DFT results

## GaZn₂Ge (space group R3m, No. 160)
DFT-PBEsol results
remark: without LO-TO splitting
highest phonon wavenumber at q = 0 (without LO–TO splitting): 183 cm^-1

## LaMnSbO6 (space group P312)
MACE-MPA-0 (machine-learned potential) results
remark: without LO-TO splitting
highest phonon wavenumber at q = 0 (without LO–TO splitting): 663 cm^-1

## KPtO₆I (space group P312, No. 149)
r²SCAN+D3(BJ) results
average electronic part of the relative permittivity: 3.790
n_avg (long-wavelength limit, mean over directions): 1.947
optical anisotropy Δn (n_e − n_o): -0.561

## Al5N4P (space group Imm2)
DFT-r2SCAN results
formation energy from the elements: -1.26 eV/atom